DFT results

With scalar-relativistic LDA, we obtain for the Na + Cs system (two neutral atoms in free space) (lowest electronic state found, relative to the separate atoms) (remark: not checked against measurements) an E_int at R = 1.2 Å of 51.14 eV, an E_int at R = 1.3 Å of 36.78 eV, an E_int at R = 1.4 Å of 26.67 eV, an E_int at R = 1.5 Å of 19.32 eV, an E_int at R = 1.6 Å of 13.93 eV and an E_int at R = 1.8 Å of 7.165 eV.

Calculations on the Mg + I system (two neutral atoms in free space) (lowest electronic state found, relative to the separate atoms) with scalar-relativistic r2SCAN (remark: not checked against measurements) yield an E_int at R = 1.1 Å of 74.87 eV, an E_int at R = 1.2 Å of 51.57 eV, an E_int at R = 1.3 Å of 36.10 eV, an E_int at R = 1.4 Å of 25.27 eV, an E_int at R = 1.5 Å of 17.38 eV and an E_int at R = 1.6 Å of 11.54 eV.

With scalar-relativistic LDA, we obtain for the Mg + Hf system (two neutral atoms in free space) (lowest electronic state found, relative to the separate atoms) (remark: not checked against measurements) an E_int at R = 0.25 Å of 8220.5 eV, an E_int at R = 0.3 Å of 5227.2 eV, an E_int at R = 0.35 Å of 3465.9 eV, an E_int at R = 0.4 Å of 2397.3 eV, an E_int at R = 0.45 Å of 1710.6 eV and an E_int at R = 0.5 Å of 1242.3 eV.

With scalar-relativistic PBE0, we obtain for the Kr + Pt system (two neutral atoms in free space) (lowest electronic state found, relative to the separate atoms) (remark: not checked against measurements; lacks spin-orbit coupling, which matters here) an E_int at R = 1.8 Å of 4.835 eV, an E_int at R = 2 Å of 1.310 eV, an E_int at R = 2.2 Å of 0.190 eV, an E_int at R = 2.4 Å of -0.007 eV and an E_int at R = 2.6 Å of 0.090 eV.

With scalar-relativistic PBE0, we obtain for the Be + C system (two neutral atoms in free space) (lowest electronic state found, relative to the separate atoms) (remark: not checked against measurements) an E_int at R = 0.05 Å of 5144.6 eV, an E_int at R = 0.07 Å of 3318.3 eV, an E_int at R = 0.1 Å of 2024.4 eV, an E_int at R = 0.125 Å of 1456.0 eV, an E_int at R = 0.15 Å of 1093.2 eV and an E_int at R = 0.2 Å of 662.6 eV.

Calculations on the Ca + Ba system (two neutral atoms in free space) (lowest electronic state found, relative to the separate atoms) with scalar-relativistic r2SCAN (remark: not checked against measurements) yield an E_int at R = 0.25 Å of 11262.5 eV, an E_int at R = 0.3 Å of 7251.4 eV, an E_int at R = 0.35 Å of 4896.7 eV, an E_int at R = 0.4 Å of 3452.4 eV, an E_int at R = 0.45 Å of 2520.0 eV and an E_int at R = 0.5 Å of 1874.3 eV.

Calculations on the S + Kr system (two neutral atoms in free space) (lowest electronic state found, relative to the separate atoms) with scalar-relativistic MP2 (remark: not checked against measurements) yield an E_int at R = 2.6 Å of 0.580 eV, an E_int at R = 2.8 Å of 0.281 eV, an E_int at R = 3 Å of 0.125 eV and an E_int at R = 3.25 Å of 0.033 eV.

Calculations on the Rb + Tl system (two neutral atoms in free space) (lowest electronic state found, relative to the separate atoms) with scalar-relativistic Hartree-Fock (remark: not checked against measurements) yield an E_int at R = 0.35 Å of 10216.6 eV, an E_int at R = 0.4 Å of 7058.6 eV, an E_int at R = 0.45 Å of 4969.2 eV, an E_int at R = 0.5 Å of 3538.6 eV, an E_int at R = 0.6 Å of 1926.8 eV and an E_int at R = 0.7 Å of 1135.0 eV.

With scalar-relativistic ωB97M-V, we obtain for the Cu + Zr system (two neutral atoms in free space) (lowest electronic state found, relative to the separate atoms) (remark: not checked against measurements) an E_int at R = 0.25 Å of 11716.5 eV, an E_int at R = 0.3 Å of 7531.0 eV, an E_int at R = 0.35 Å of 5042.1 eV, an E_int at R = 0.4 Å of 3515.9 eV, an E_int at R = 0.45 Å of 2503.1 eV and an E_int at R = 0.5 Å of 1828.6 eV.

With scalar-relativistic r2SCAN, we obtain for an isolated pair of neutral Ge and Re atoms (lowest electronic state found, relative to the separate atoms) (remark: not checked against measurements) an E_int at R = 0.8 Å of 475.1 eV and an E_int at R = 0.9 Å of 288.3 eV.

Calculations on the Na + Nb system (two neutral atoms in free space) (lowest electronic state found, relative to the separate atoms) with scalar-relativistic MP2 (remark: not checked against measurements) yield an E_int at R = 1.2 Å of 38.49 eV, an E_int at R = 1.3 Å of 25.59 eV, an E_int at R = 1.4 Å of 17.06 eV and an E_int at R = 1.5 Å of 11.48 eV.

With scalar-relativistic LDA, we obtain for the V + Xe system (two neutral atoms in free space) (lowest electronic state found, relative to the separate atoms) (remark: not checked against measurements) an E_int at R = 2.2 Å of 0.844 eV, an E_int at R = 2.4 Å of 0.041 eV, an E_int at R = 2.6 Å of -0.227 eV, an E_int at R = 2.8 Å of -0.277 eV and an E_int at R = 3 Å of -0.253 eV.